Calculated properties

B-substituted wurtzite Al0.67Sc0.33N (16.7% cation-site substitution), fully relaxed, single Al24Sc16B8N48 SQS by LDA (remark: not checked against measurements) => lattice constant a 3.199 angstrom, cell length c 4.766 angstrom
Mg/Ta-substituted SrHfO3 in the perovskite structure (1 Hf-site Mg and 2 Hf-site Ta per 8 f.u.), most favorable arrangement found, cell and ions relaxed, space group P-1, referred to pseudo-cubic axes a ≤ b ≤ c by r2SCAN+rVV10 (remark: not checked against measurements) => a 4.039 angstrom, unit cell parameter b 4.042 angstrom, unit-cell dimension c 4.048 angstrom, cell volume divided by the number of formula units 66.08 Å^3, ⟨B–X–B⟩ angle (B = octahedral cation, X = bridging anion) 160.1 deg, maximum lattice angle deviation from 90° 0.1 deg